Calculations on Ni in an interstitial position in corundum-type gallia (defect charge +2, spin moment 2 μ_B, concentration 1·10²⁰ cm⁻³, neglecting scattering by free electrons and holes) with PBEsol (partly with r²SCAN force constants) + T-matrix and Boltzmann transport (remark: the same calculation in r2SCAN missed its lab check on dopants that give free carriers; the defect's scattering is probably a little low; leaves out scattering by the defect's spin or reorientation) yield a mean defect-induced phonon scattering rate at 1.5 THz of 5.6 ns⁻¹, a mean defect-induced phonon scattering rate at 2 THz of 20 ns⁻¹, a mean defect-induced phonon scattering rate at 3 THz of 150 ns⁻¹, a mean defect-induced phonon scattering rate at 4 THz of 130 ns⁻¹, a mean defect-induced phonon scattering rate at 6 THz of 140 ns⁻¹ and a mean defect-induced phonon scattering rate at 8 THz of 170 ns⁻¹.
With PBEsol (partly with r²SCAN force constants) + T-matrix and Boltzmann transport, we obtain for Mn incorporated on the Ga sublattice in rhombohedral ZnInGaO4 (indium gallium zinc oxide) (R3m, #160) (ordered structure, neutral charge state, 4 unpaired electrons, defect concentration 1×10²⁰ cm⁻³) (remark: the same calculation in r2SCAN missed its lab check; leaves out scattering by the defect's spin or reorientation; the real, disordered material conducts heat much less well) a mean defect-induced phonon scattering rate at 0.5 THz of 0.0035 ns⁻¹, a mean defect-induced phonon scattering rate at 1 THz of 0.050 ns⁻¹, a mean defect-induced phonon scattering rate at 1.5 THz of 0.28 ns⁻¹, a mean defect-induced phonon scattering rate at 2 THz of 0.98 ns⁻¹, a mean defect-induced phonon scattering rate at 3 THz of 13 ns⁻¹ and a mean defect-induced phonon scattering rate at 4 THz of 9.6 ns⁻¹.